First-principles data

r2SCAN+rVV10 run on orthorhombic MgPtTe2 [Immm] finished: average atomic basin volume of magnesium from Bader analysis = 6.6 Å³, average atomic basin volume of platinum from Bader analysis = 27.9 Å³, average atomic basin volume of tellurium from Bader analysis = 36.5 Å³